Relaxed structures from a DFT study of these cases:
- an O vacancy with added H near the interface of amorphous HfO2 on amorphous SiO2
- an O vacancy near the interface of amorphous HfO2 on amorphous SiO2

They can include metastable forms and reference structures, such as a clean host or a free molecule. Learned potentials proposed many of the starting structures, and made any amorphous part.

A periodic cell (HHf40O149Si35, charge -4, net moment 1 μB), relaxed in r2SCAN:
225
Lattice="11 0 0 0 11 0 0 0 24.3671" pbc="T T T"
O 5.279 10.171 0.045
Si 7.917 2.373 0.163
Hf 8.022 7.309 0.187
O 1.099 3.319 0.548
O 0.634 8.832 0.471
O 6.963 1.257 0.906
Hf 4.269 7.691 0.908
O 1.651 0.357 1.029
O 9.24 2.799 1.018
Hf 10.534 4.657 1.159
O 6.212 7.958 1.215
O 8.689 5.762 1.43
O 8.976 8.674 1.403
Hf 10.847 10.522 1.364
Hf 7.257 10.053 1.502
O 4 0.895 1.807
O 8.975 0.144 1.961
Hf 2.239 2.112 1.99
O 3.223 9.079 2.083
O 0.643 5.9 2.236
O 3.471 6.627 2.423
O 4.208 3.399 2.517
Hf 5.654 1.963 2.693
O 0.134 1.349 2.771
O 7.371 3.047 2.95
O 5.809 10.777 2.919
O 0.248 9.215 2.952
Hf 9.227 1.902 3.089
O 9.857 4.097 3.192
Hf 1.745 7.706 3.222
Hf 7.959 5.001 3.331
O 7.54 9.141 3.32
O 1.52 3.44 3.356
Hf 9.411 8.372 3.428
Hf 3.713 10.455 3.458
O 6.034 5.561 3.61
Hf 4.095 5.114 3.669
O 2.496 0.981 3.826
O 8.162 0.625 4.346
Hf 0.446 5.047 4.264
O 8.379 6.754 4.436
O 10.993 7.164 4.377
O 5.364 1.695 4.63
O 2.269 6.006 4.554
O 2.729 8.772 4.6
Hf 6.676 10.131 4.854
Hf 1.148 2.017 4.968
O 10.02 2.304 5.113
O 4.676 10.199 5.194
O 3.966 3.914 5.311
O 7.718 4.436 5.444
O 9.273 9.178 5.368
O 6.193 8.222 5.5
O 4.541 6.333 5.563
O 0.319 0.194 5.705
O 1.368 3.919 5.743
Hf 6.643 6.248 5.731
O 10.215 5.304 5.935
Hf 9.225 0.345 6.063
Hf 4.182 8.394 6.142
Hf 9.849 7.318 6.152
Hf 4.493 2.249 6.355
O 2.482 1.668 6.536
Hf 2.811 5.2 6.547
Hf 9.229 3.62 6.65
O 7.295 10.688 6.702
O 8.386 1.855 7.117
O 8.126 6.762 7.13
O 0.456 8.117 7.114
Hf 0.805 10.143 7.29
O 2.761 9.719 7.419
O 4.912 0.597 7.546
O 3.284 7.038 7.499
O 5.957 2.913 7.633
O -0.001 3.071 7.724
O 9.811 10.436 7.825
O 3.486 3.732 7.9
O 1.292 5.603 7.921
O 5.119 8.826 7.91
O 5.898 5.787 8.1
Hf 6.816 1.02 8.22
Hf 1.845 2.318 8.445
O 8.802 4.189 8.566
Hf 1.715 7.49 8.708
O 0.922 0.487 8.783
Hf 4.04 10.381 8.947
Hf 7.887 6.027 9.017
Hf 0.038 4.533 9.235
Hf 5.116 4.069 9.266
O 9.89 6.478 9.27
Hf 4.945 7.396 9.316
O 3.343 1.342 9.504
O 0.462 8.99 9.61
O 6.173 10.489 9.587
O 8.468 1.198 9.672
O 3.236 8.517 9.691
O 6.975 7.634 9.802
H 0.561 2.586 9.876
O 3.911 5.799 9.948
Hf 10.175 10.922 9.851
O 5.954 2.26 10.112
O 6.877 4.674 10.255
O 1.205 6.366 10.389
Hf 8.018 2.981 10.585
O 9.127 9.31 10.695
Hf 10.463 7.662 10.834
Hf 7.112 9.382 10.948
O 3.893 3.682 11.04
O 9.845 3.804 10.984
O 3.984 10.646 11.237
O 5.16 8.37 11.321
O 10.756 0.901 11.415
Hf 4.202 1.737 11.373
Hf 2.543 5.193 11.462
Hf 0.382 2.793 11.752
O 8.915 6.654 11.768
Si 4.202 9.366 12.19
O 7.299 10.872 12.226
O 2.364 1.808 12.401
O 7.816 2.456 12.448
O 0.439 7.549 12.551
O 5.401 1.585 12.946
O 2.826 8.928 12.926
Si 6.969 1.214 13.05
O 1.096 4.418 12.971
O 7.274 8.194 12.976
O 3.453 6.034 13.118
Si 8.391 7.001 13.225
O 5.183 9.722 13.473
Si 1.752 1.456 13.874
O 0.409 2.363 13.946
O 7.704 5.774 14.028
O 1.423 10.887 14.021
Si 0.1 7.333 14.101
Si 6.205 8.679 14.14
O 9.496 7.654 14.216
Si 2.089 9.446 14.282
O 9.616 4.06 14.441
Si 4.322 6.105 14.442
Si 0.278 4.257 14.461
O 5.42 7.329 14.52
O 7.42 0.966 14.605
O 5.031 4.644 14.665
O 0.382 5.911 14.757
O 0.968 8.464 14.876
O 2.832 1.878 14.989
Si 8.381 4.809 15.149
O 7.124 9.403 15.271
O 3.208 9.579 15.444
Si 7.717 10.871 15.723
O 7.215 3.856 15.796
O 3.542 6.365 15.871
O 0.692 3.849 16.017
Si 5.603 3.893 15.982
O 5.015 2.401 16.235
O 9.287 10.925 16.18
O 8.917 5.726 16.384
Si 3.487 1.923 16.452
O 0.44 1.332 16.919
Si 3.431 9.935 16.983
O 6.955 0.228 17.108
O 3.317 0.516 17.207
Si 0.996 2.86 17.226
O 5.017 4.697 17.285
Si 4.287 6.151 17.293
Si 10.078 0.597 17.433
O 2.608 2.897 17.402
O 4.936 9.614 17.393
O 5.542 7.136 17.54
O 2.473 9.055 17.934
Si 9.03 5.755 17.981
Si 6.207 10.24 18.122
O 9.228 1.748 18.219
O 3.212 6.5 18.454
O 10.344 6.551 18.476
O 7.093 8.954 18.548
O 8.92 4.268 18.566
O 10.368 10.483 18.573
O 0.322 3.27 18.654
O 7.805 6.484 18.676
Si 6.559 7.441 18.748
Si 9.77 3.022 19.073
Si 2.668 7.914 19.071
O 5.86 0.068 19.458
O 1.271 7.662 19.766
Si 10.736 7.238 19.893
Si 9.852 10.195 20.094
O 5.909 7.159 20.195
O 3.7 8.483 20.192
O 9.905 8.588 20.25
O 8.334 10.689 20.327
Si 6.919 0.401 20.635
O 7.106 1.995 20.697
O 9.559 2.845 20.67
O 10.77 0.024 21.134
O 10.519 6.172 21.088
Si 4.683 7.604 21.149
Si 8.206 2.798 21.579
O 3.818 6.334 21.636
O 7.628 4.267 21.887
O 6.309 10.894 22.023
O 5.33 8.472 22.35
Si 0.353 0.4 22.611
O 1.006 1.913 22.577
O 5.076 4.292 22.636
O 1.017 7.536 22.632
O 2.459 4.238 22.729
Si 10.655 6.595 22.672
Si 3.763 5.228 22.845
O 1.599 10.301 22.804
O 8.403 2.022 22.991
Si 6.589 4.637 23.099
O 9.371 7.424 23.121
Si 6.102 9.705 23.078
Si 1.896 2.922 23.516
O 6.755 6.162 23.489
Si 1.514 8.78 23.529
O 10.766 5.33 23.662
O 10.361 0.152 23.823
O 7.497 9.318 23.782
O 3.103 8.763 23.883
O 3.112 2.095 24.193
O 3.844 6.048 24.214
Hf 3.386 10.973 24.328
O 6.941 3.672 24.362

A periodic cell (HHf40O149Si35, charge -3), relaxed in r2SCAN:
225
Lattice="11 0 0 0 11 0 0 0 24.3671" pbc="T T T"
O 6.993 3.655 0.028
Si 7.966 2.352 0.178
Hf 8.05 7.314 0.209
Hf 3.322 10.792 0.202
O 1.255 3.232 0.545
O 0.767 8.764 0.527
O 7.011 1.234 0.912
Hf 4.311 7.623 0.9
O 9.292 2.767 1.037
O 1.625 0.324 1.192
Hf 10.574 4.591 1.169
O 6.238 7.991 1.2
O 9.03 8.693 1.413
Hf 10.833 10.413 1.375
O 8.719 5.76 1.455
Hf 7.276 10.077 1.5
O 3.99 0.922 1.82
O 3.486 9.319 1.828
O 9.024 0.139 1.99
Hf 2.26 2.131 2.102
O 0.614 5.917 2.196
O 3.446 6.705 2.449
O 4.205 3.392 2.486
Hf 5.667 1.96 2.69
O 0.18 1.491 2.887
O 7.381 3.028 2.935
O 5.834 10.801 2.918
O 0.216 9.197 3.005
Hf 9.239 1.909 3.129
O 9.837 4.077 3.225
Hf 1.605 7.558 3.248
Hf 7.954 4.976 3.281
O 7.527 9.127 3.3
O 1.635 3.549 3.386
Hf 9.377 8.362 3.476
Hf 3.719 10.449 3.505
O 6.018 5.51 3.61
Hf 4.061 5.102 3.677
O 2.534 0.998 3.884
Hf 0.46 5.042 4.268
O 8.161 0.606 4.351
O 8.37 6.696 4.383
O 10.916 7.147 4.415
O 2.804 8.786 4.443
O 5.378 1.725 4.618
O 2.292 6.022 4.637
Hf 1.085 2.058 4.935
Hf 6.691 10.111 4.859
O 9.944 2.287 5.2
O 4.707 10.204 5.219
O 3.88 3.892 5.27
O 9.225 9.146 5.375
O 7.657 4.415 5.469
O 6.192 8.198 5.471
O 0.277 0.192 5.613
O 4.56 6.305 5.575
Hf 6.609 6.238 5.734
O 1.3 3.823 5.896
O 10.169 5.268 5.981
Hf 9.199 0.36 6.08
Hf 4.164 8.371 6.108
Hf 9.873 7.28 6.205
Hf 4.479 2.255 6.33
O 2.465 1.603 6.546
Hf 2.716 5.2 6.54
Hf 9.124 3.643 6.624
O 7.29 10.679 6.712
O 8.103 6.782 7.11
O 0.458 8.166 7.112
O 8.388 1.844 7.181
Hf 0.869 10.184 7.168
O 2.795 9.704 7.328
O 4.891 0.6 7.526
O 3.223 7.044 7.469
O 5.964 2.908 7.589
O 3.513 3.702 7.848
O 9.861 10.411 7.79
O 1.179 5.666 7.894
O 5.104 8.792 7.882
O 10.994 3.015 8.139
O 5.887 5.793 8.071
Hf 6.78 1.016 8.226
Hf 1.886 2.308 8.367
O 8.785 4.233 8.539
O 0.977 0.469 8.688
Hf 1.676 7.491 8.713
Hf 4.017 10.369 8.911
Hf 7.839 6.037 8.999
Hf 5.108 4.053 9.225
Hf 10.978 4.635 9.32
O 9.841 6.516 9.292
Hf 4.907 7.384 9.306
O 3.329 1.328 9.483
H 1.816 3.967 9.475
O 6.094 10.483 9.587
O 8.44 1.127 9.673
O 3.207 8.517 9.66
O 0.453 8.984 9.663
Hf 10.195 10.88 9.75
O 6.951 7.641 9.792
O 3.865 5.778 9.91
O 5.958 2.241 10.061
O 6.86 4.662 10.227
O 1.15 6.305 10.418
Hf 7.991 2.947 10.537
O 9.12 9.335 10.704
Hf 10.43 7.681 10.87
Hf 7.087 9.39 10.93
O 3.91 3.644 10.962
O 9.794 3.807 10.959
O 10.9 1.111 11.085
O 3.865 10.618 11.248
O 5.139 8.372 11.284
Hf 4.152 1.702 11.364
Hf 2.508 5.049 11.42
O 8.896 6.668 11.809
Hf 0.171 2.796 12.028
Si 4.157 9.326 12.163
O 7.274 10.868 12.208
O 2.365 1.971 12.383
O 7.853 2.429 12.419
O 0.388 7.582 12.595
O 5.4 1.605 12.902
O 7.22 8.219 12.95
O 2.867 8.719 12.945
Si 6.96 1.214 13.026
O 3.422 5.89 13.049
O 0.989 4.402 13.232
Si 8.342 7.049 13.242
O 5.127 9.742 13.441
Si 1.845 1.481 13.854
O 0.311 1.904 13.883
O 2.07 10.912 14.025
O 7.669 5.827 14.064
Si 0.024 7.555 14.145
Si 6.127 8.675 14.108
O 9.413 7.769 14.236
Si 2.263 9.367 14.311
Si 4.292 6.041 14.372
O 5.346 7.303 14.404
O 9.642 4.207 14.517
O 7.396 0.954 14.581
O 5.053 4.617 14.637
Si 0.241 4.622 14.657
O 0.866 8.752 14.825
O 2.777 2.212 14.952
O 0.375 6.209 14.956
Si 8.325 4.867 15.195
O 7.025 9.388 15.262
O 3.299 9.198 15.55
Si 7.632 10.856 15.711
O 7.204 3.852 15.802
O 3.522 6.31 15.806
O 0.691 3.912 16.047
Si 5.585 3.893 15.983
O 9.186 10.892 16.224
O 4.99 2.409 16.258
Si 3.443 1.964 16.386
O 8.83 5.78 16.437
O 3.238 0.453 16.878
O 0.348 1.359 16.883
O 6.802 0.235 17.046
Si 3.376 9.871 17.004
Si 0.955 2.854 17.225
Si 4.306 6.199 17.223
O 5.001 4.724 17.27
Si 10.017 0.593 17.434
O 5.608 7.154 17.401
O 2.559 2.812 17.455
O 4.809 9.619 17.649
Si 8.968 5.749 18.033
O 2.351 9.146 18.023
O 9.168 1.732 18.243
Si 6.166 10.275 18.154
O 3.269 6.624 18.391
O 10.323 6.484 18.494
O 7.088 8.994 18.523
O 0.264 3.284 18.633
O 8.835 4.249 18.584
O 10.368 10.49 18.572
Si 6.532 7.479 18.688
O 7.786 6.522 18.751
Si 9.725 3.017 19.073
Si 2.631 7.955 19.095
O 5.917 0.152 19.471
O 1.259 7.558 19.77
Si 10.717 7.182 19.9
O 5.791 7.195 20.086
Si 9.879 10.156 20.089
O 9.896 8.547 20.221
O 3.594 8.499 20.292
O 8.385 10.701 20.369
Si 6.979 0.438 20.647
O 7.156 2.029 20.742
O 9.602 2.843 20.679
O 10.488 6.126 21.104
Si 4.65 7.603 21.149
O 10.854 10.9 21.146
Si 8.274 2.811 21.615
O 3.854 6.3 21.676
O 7.726 4.286 21.948
O 6.32 10.904 22.002
O 5.392 8.462 22.31
Si 0.388 0.329 22.62
O 0.944 1.871 22.566
O 5.158 4.258 22.628
O 1.003 7.505 22.617
O 2.558 4.111 22.732
Si 10.658 6.536 22.682
Si 3.821 5.156 22.855
O 1.688 10.278 22.888
O 8.47 2.008 23.015
Si 6.15 9.702 23.043
Si 6.65 4.627 23.132
O 9.398 7.388 23.154
Si 1.973 2.775 23.475
O 6.777 6.15 23.547
Si 1.565 8.698 23.525
O 10.802 5.274 23.671
O 10.402 0.029 23.827
O 3.162 8.632 23.817
O 7.528 9.324 23.786
O 3.152 1.751 23.906
O 3.888 5.942 24.248
O 5.279 10.263 24.29

A periodic cell (HHf40O149Si35, charge +3), relaxed in r2SCAN:
225
Lattice="11 0 0 0 11 0 0 0 24.3671" pbc="T T T"
O 7.036 3.674 0.133
Hf 7.984 7.389 0.109
Si 8.015 2.368 0.18
Hf 3.225 10.755 0.269
O 0.76 8.634 0.529
O 1.127 3.326 0.625
O 7.057 1.238 0.939
Hf 4.3 7.604 0.918
O 9.326 2.823 1.076
Hf 10.555 4.713 1.161
O 6.212 8.077 1.251
Hf 10.765 10.243 1.28
O 1.517 0.253 1.406
O 8.673 5.821 1.398
O 9.014 8.699 1.448
Hf 7.298 10.108 1.509
O 3.917 0.886 1.898
O 3.378 9.273 1.92
O 9.105 0.18 2.033
Hf 2.193 2.157 2.087
O 4.171 3.353 2.439
O 0.555 5.981 2.392
O 3.384 6.709 2.506
Hf 5.666 1.942 2.577
O 7.38 3.003 2.934
O 5.822 10.816 2.89
O 0.191 9.101 3.031
O 0.259 1.751 3.081
Hf 9.277 1.956 3.102
Hf 7.781 4.98 3.058
O 9.764 4.224 3.26
Hf 1.652 7.662 3.28
O 7.604 9.254 3.379
O 1.763 3.716 3.459
O 5.843 5.512 3.54
Hf 9.342 8.304 3.509
Hf 3.666 10.506 3.516
Hf 3.834 4.985 3.595
O 2.609 1.147 4.028
O 8.233 6.68 4.189
O 8.239 0.669 4.407
Hf 0.322 5.079 4.398
O 2.729 8.834 4.542
O 5.477 1.72 4.564
O 10.862 7.129 4.615
O 2.168 6.075 4.679
Hf 6.666 10.256 4.835
Hf 1.122 2.126 5.02
O 9.96 2.473 5.236
O 4.668 10.296 5.218
O 7.479 4.465 5.305
O 3.899 3.977 5.39
O 6.146 8.325 5.426
Hf 6.535 6.369 5.48
O 9.297 9.063 5.465
O 0.295 0.293 5.671
O 4.514 6.397 5.741
O 1.267 3.994 5.906
Hf 9.23 0.441 6.131
Hf 4.483 2.194 6.18
O 10.111 5.304 6.203
Hf 4.146 8.489 6.167
Hf 9.828 7.354 6.437
Hf 8.839 3.72 6.454
Hf 2.777 5.282 6.622
O 2.458 1.725 6.67
O 7.353 10.679 6.719
O 7.92 6.669 7.114
O 8.346 1.911 7.172
Hf 0.918 10.189 7.168
O 0.475 8.187 7.288
O 2.855 9.867 7.257
O 4.9 0.639 7.48
O 5.896 2.931 7.495
O 3.149 7.146 7.595
O 9.956 10.498 7.86
O 5.059 8.833 7.971
O 0.035 2.881 8.098
O 3.352 3.883 8.064
Hf 6.774 1 8.184
O 1.204 5.652 8.179
Hf 1.91 2.25 8.524
O 8.694 4.217 8.509
O 5.576 5.79 8.525
O 1.161 0.358 8.843
Hf 3.998 10.518 8.934
Hf 10.706 4.554 9.036
Hf 1.702 7.519 8.952
Hf 7.669 6.099 9.142
Hf 5.143 3.89 9.175
O 9.851 6.59 9.203
Hf 4.735 7.491 9.379
H 2.12 4.497 9.52
O 8.499 1.099 9.609
O 3.521 1.545 9.567
O 6.059 10.571 9.553
O 6.833 7.79 9.673
O 3.111 8.811 9.658
Hf 10.228 10.898 9.826
O 0.389 8.885 9.902
O 6.116 2.222 10.012
O 1.528 3.953 10.093
O 6.879 4.573 10.249
O 2.949 6.318 10.277
Hf 8.088 2.957 10.357
O 9.018 9.382 10.676
O 9.918 3.866 10.834
Hf 10.122 7.703 10.874
Hf 6.984 9.476 10.905
O 4.097 3.912 11.011
O 10.769 1.211 11.213
O 8.429 6.468 11.331
O 5.107 8.461 11.257
O 4.043 10.8 11.366
Hf 4.314 1.857 11.501
Hf 2.576 5.045 11.793
O 0.688 6.828 12.015
Si 4.232 9.443 12.221
O 7.332 10.929 12.167
O 8.303 2.364 12.361
O 2.608 2.171 12.454
Hf 10.4 2.638 12.477
O 2.949 8.716 12.84
O 5.736 1.893 12.882
Si 8.197 6.864 12.875
O 7.169 8.129 12.874
Si 7.203 1.263 13.034
O 0.887 4.207 13.081
O 9.643 7.621 13.158
O 3.455 5.933 13.286
Si 0.221 7.272 13.54
O 5.225 9.741 13.503
Si 1.967 1.521 13.808
O 2.129 10.93 13.757
O 0.387 1.798 13.936
O 7.835 5.749 13.955
O 0.767 8.654 14.119
Si 2.201 9.389 14.124
Si 6.242 8.671 14.165
O 9.678 4.016 14.376
O 7.69 0.979 14.54
Si 0.273 4.527 14.591
Si 4.38 6.083 14.606
O 5.452 7.331 14.585
O 5.121 4.645 14.742
O 0.336 6.143 14.659
O 2.831 2.163 14.989
Si 8.402 4.773 15.15
O 7.307 9.394 15.144
O 2.986 9.199 15.501
Si 7.892 10.85 15.683
O 7.262 3.82 15.779
O 0.753 3.94 15.989
O 3.529 6.291 15.969
Si 5.643 3.871 16.079
O 9.441 10.891 16.162
O 5.025 2.389 16.312
O 9.064 5.653 16.315
Si 3.467 1.942 16.456
O 3.158 0.442 16.932
O 0.452 1.429 16.899
Si 3.417 9.855 16.921
O 7.082 0.229 17.009
O 5.002 9.77 17.112
Si 1.011 2.924 17.254
Si 10.137 0.634 17.444
O 5.117 4.733 17.362
Si 4.235 6.109 17.431
O 2.616 2.899 17.457
O 5.326 7.262 17.691
Si 8.999 5.761 17.945
Si 6.217 10.313 18.006
O 2.647 9.025 18.052
O 9.236 1.78 18.18
O 7.7 6.542 18.379
O 10.298 6.549 18.463
O 0.264 3.398 18.609
O 8.82 4.301 18.578
O 3.11 6.379 18.56
O 7.008 9.014 18.557
O 10.446 10.54 18.593
Si 6.505 7.495 18.764
Si 9.725 3.067 19.049
Si 2.68 7.848 19.166
O 5.889 0.214 19.301
O 1.222 7.713 19.772
Si 10.696 7.252 19.866
Si 9.858 10.19 20.071
O 9.821 8.58 20.198
O 6.02 7.148 20.269
O 3.709 8.341 20.329
O 8.37 10.777 20.288
Si 6.916 0.435 20.536
O 9.55 2.854 20.651
O 7.08 2.016 20.779
O 10.465 6.176 21.07
Si 4.764 7.502 21.233
O 10.833 10.886 21.176
Si 8.231 2.797 21.597
O 3.952 6.206 21.756
O 6.243 10.791 21.848
O 7.682 4.263 21.998
O 5.375 8.382 22.471
Si 0.351 0.329 22.628
O 0.891 1.877 22.646
Si 10.63 6.604 22.628
O 1.002 7.531 22.562
O 2.517 4.107 22.826
O 5.128 4.148 22.812
Si 3.822 5.101 22.945
O 8.483 2.021 23.027
Si 6.071 9.742 23.027
O 1.671 10.298 22.989
O 9.376 7.469 23.123
Si 6.631 4.588 23.196
Si 1.567 8.667 23.516
Si 1.86 2.821 23.559
O 6.735 6.125 23.608
O 10.771 5.392 23.71
O 7.458 9.418 23.831
O 10.361 10.986 23.832
O 3.146 8.628 23.882
O 2.956 1.81 24.217
O 5.169 10.384 24.229
O 3.863 5.915 24.34

A periodic cell (HHf40O149Si35, charge +2, net moment 1 μB), relaxed in r2SCAN:
225
Lattice="11 0 0 0 11 0 0 0 24.3671" pbc="T T T"
O 7.024 3.666 0.131
Hf 7.972 7.389 0.126
Si 8.004 2.359 0.187
Hf 3.212 10.747 0.289
O 0.745 8.619 0.54
O 1.109 3.325 0.626
O 7.045 1.225 0.932
Hf 4.28 7.595 0.945
O 9.313 2.817 1.079
Hf 10.538 4.715 1.173
O 6.194 8.076 1.263
Hf 10.746 10.224 1.296
O 1.488 0.247 1.414
O 8.659 5.79 1.357
O 8.996 8.684 1.478
Hf 7.301 10.11 1.54
O 3.897 0.878 1.909
O 3.391 9.284 1.921
O 9.099 0.184 2.04
Hf 2.176 2.158 2.098
O 4.141 3.335 2.429
O 0.509 5.996 2.412
O 3.337 6.715 2.516
Hf 5.642 1.936 2.596
O 7.364 2.974 2.924
O 5.813 10.821 2.903
Hf 7.744 4.96 3.019
O 0.247 1.77 3.093
Hf 9.266 1.962 3.122
O 0.167 9.098 3.055
O 9.738 4.222 3.252
Hf 1.616 7.654 3.322
O 1.759 3.741 3.441
O 7.607 9.281 3.411
O 5.802 5.48 3.479
Hf 3.645 10.508 3.537
Hf 3.78 4.968 3.586
Hf 9.327 8.301 3.577
O 2.584 1.149 4.029
O 8.172 6.673 4.096
O 8.239 0.672 4.425
Hf 0.278 5.083 4.423
O 2.711 8.847 4.546
O 5.45 1.732 4.582
O 2.13 6.078 4.686
O 10.828 7.124 4.672
Hf 6.647 10.272 4.863
Hf 1.105 2.133 5.035
O 9.94 2.502 5.248
O 4.649 10.312 5.233
O 7.458 4.462 5.256
O 3.879 3.984 5.375
Hf 6.504 6.373 5.413
O 6.122 8.337 5.411
O 9.255 9.017 5.534
O 0.272 0.306 5.679
O 4.486 6.41 5.69
O 1.248 3.996 5.889
Hf 9.214 0.453 6.163
Hf 4.47 2.227 6.215
O 10.074 5.305 6.231
Hf 4.135 8.498 6.189
Hf 8.791 3.739 6.463
Hf 2.774 5.312 6.624
Hf 9.814 7.342 6.567
O 2.438 1.738 6.682
O 7.339 10.698 6.737
O 7.828 6.634 7.041
O 8.34 1.927 7.191
Hf 0.928 10.228 7.19
O 0.503 8.237 7.294
O 2.859 9.894 7.266
O 4.895 0.669 7.497
O 5.898 2.963 7.506
O 3.192 7.142 7.615
O 9.95 10.512 7.872
O 3.351 3.887 8.045
O 5.061 8.868 7.965
O 0.038 2.96 8.121
O 1.206 5.69 8.061
Hf 6.765 1.028 8.215
Hf 1.886 2.29 8.543
O 8.686 4.233 8.521
O 5.54 5.789 8.516
O 1.144 0.405 8.853
O 9.699 6.707 8.941
Hf 10.719 4.676 9.014
Hf 1.677 7.547 8.97
Hf 4.006 10.537 8.954
Hf 7.62 6.108 9.081
Hf 5.12 3.906 9.211
Hf 4.713 7.503 9.366
H 2.162 4.525 9.512
O 8.498 1.119 9.623
O 3.515 1.573 9.583
O 6.072 10.581 9.557
O 6.81 7.788 9.656
O 3.108 8.844 9.668
Hf 10.223 10.875 9.845
O 0.408 8.96 9.903
O 6.119 2.241 10.015
O 1.538 4.009 10.072
O 3.013 6.348 10.248
Hf 8.108 3 10.334
O 6.862 4.593 10.251
O 9.041 9.311 10.608
O 9.939 3.895 10.828
Hf 10.243 7.6 10.784
Hf 7.033 9.461 10.876
O 4.057 3.93 11.035
O 10.767 1.195 11.236
O 8.505 6.44 11.261
O 5.122 8.47 11.25
O 4.06 10.818 11.372
Hf 4.292 1.885 11.518
Hf 2.518 5.164 11.777
O 0.815 6.794 12.098
Si 4.26 9.456 12.212
O 7.384 10.916 12.152
O 8.312 2.378 12.35
O 2.577 2.1 12.462
Hf 10.405 2.647 12.456
Si 8.262 6.849 12.801
O 7.223 8.109 12.822
O 2.965 8.755 12.842
O 5.75 1.871 12.872
Si 7.226 1.255 13.006
O 0.897 4.206 13.103
O 9.709 7.587 13.104
O 3.467 5.971 13.279
O 5.27 9.728 13.491
Si 0.26 7.245 13.577
Si 1.932 1.508 13.83
O 2.068 10.919 13.843
O 7.875 5.743 13.89
O 0.36 1.823 13.96
Si 6.298 8.649 14.118
Si 2.219 9.375 14.147
O 0.8 8.616 14.186
O 9.684 4.011 14.413
O 7.712 0.967 14.52
Si 0.281 4.504 14.611
Si 4.409 6.092 14.582
O 5.511 7.313 14.556
O 5.117 4.638 14.716
O 0.323 6.121 14.709
O 2.817 2.164 14.996
Si 8.401 4.797 15.126
O 7.358 9.369 15.108
O 3.047 9.177 15.5
O 7.266 3.828 15.744
Si 7.92 10.832 15.652
O 0.76 3.926 16.02
Si 5.65 3.862 16.045
O 3.579 6.314 15.96
O 9.464 10.876 16.154
O 5.039 2.378 16.281
O 8.987 5.721 16.305
Si 3.483 1.931 16.444
O 3.203 0.426 16.921
O 0.479 1.403 16.907
Si 3.449 9.838 16.921
O 7.101 0.191 16.982
O 5.026 9.726 17.144
Si 1.035 2.899 17.267
O 5.128 4.71 17.34
Si 10.16 0.608 17.439
Si 4.282 6.107 17.416
O 2.641 2.873 17.468
O 5.409 7.222 17.684
Si 9.009 5.753 17.939
O 2.652 9.023 18.05
Si 6.255 10.286 18.002
O 9.258 1.743 18.19
O 8.858 4.261 18.499
O 3.162 6.387 18.548
O 7.753 6.512 18.519
O 10.329 6.517 18.451
O 0.295 3.353 18.634
O 7.05 8.993 18.566
O 10.472 10.511 18.587
Si 6.541 7.479 18.799
Si 9.743 3.043 19.04
Si 2.696 7.843 19.16
O 5.928 0.201 19.287
O 1.24 7.673 19.761
Si 10.71 7.225 19.859
Si 9.883 10.171 20.068
O 9.845 8.561 20.188
O 6.005 7.153 20.29
O 3.704 8.345 20.336
O 8.399 10.766 20.285
Si 6.943 0.42 20.532
O 9.541 2.87 20.644
O 7.091 2.003 20.776
O 10.464 6.164 21.072
O 10.85 10.869 21.177
Si 4.75 7.506 21.252
Si 8.228 2.799 21.6
O 3.932 6.212 21.773
O 6.267 10.768 21.834
O 7.666 4.261 21.996
O 5.364 8.385 22.483
Si 0.347 0.314 22.641
Si 10.614 6.602 22.633
O 0.978 7.542 22.56
O 0.879 1.865 22.655
O 2.509 4.098 22.83
O 5.118 4.15 22.808
O 8.481 2.025 23.028
Si 3.809 5.097 22.957
Si 6.065 9.746 23.035
O 1.667 10.288 23.004
O 9.352 7.46 23.12
Si 6.621 4.589 23.2
Si 1.556 8.658 23.532
Si 1.845 2.814 23.571
O 6.721 6.125 23.611
O 10.771 5.396 23.714
O 10.348 10.96 23.833
O 3.133 8.607 23.897
O 7.442 9.421 23.853
O 2.939 1.805 24.228
O 5.139 10.411 24.195
O 3.852 5.901 24.357
